Calculated properties

Compound  Symmetry  Case  Theory  Remark  Result
a-InGaZnO₄ (cooling rate 270 K/ps)  -  Ga atom (bonded to 4 O; 3.85 Å from the defect) at interstitial H (charge +1; as a hydroxyl; nearest metals Zn at 2.3 Å, In at 2.5 Å, Zn at 2.8 Å, In at 2.9 Å and Zn at 3.1 Å)  LAK on r²SCAN geometries  such values missed their lab check; a learned potential made the glass  ⁷¹Ga quadrupolar coupling constant C_Q 12.7 MHz
neutral Ar atom interacting with a neutral Y atom in vacuum  -  unrestricted formalism, lowest electronic state obtained  scalar-relativistic r²SCAN  spin-contaminated, so the true ground state's may differ  net number of unpaired electrons at 3.5 Å 1
aqueous half-reaction [Cu(H2O)6]³⁺ + e⁻ ⇌ [Cu(H2O)6]²⁺  -  -  LC-ωPBE-D3(BJ)/SMD//B3LYP-D4 with no outer waters and a literature proton hydration energy  the same calculation in ωB97M-V/SMD missed its lab check; the method's mean absolute error on like measurements is 0.44 V  standard reduction potential E° versus the standard hydrogen electrode 3.63 V
MgO  Fm-3m  P dopant on a Mg site (PMg), +1 charge state, 1 × 10²⁰ defects per cm³, excluding phonon scattering by free carriers  PBEsol (partly with r²SCAN force constants) + T-matrix and Boltzmann transport  the same calculation in r2SCAN missed its lab check on dopants that give free carriers  LTC at room temperature with the defect modelled solely by its mass difference ΔM 53.3 W/(m K)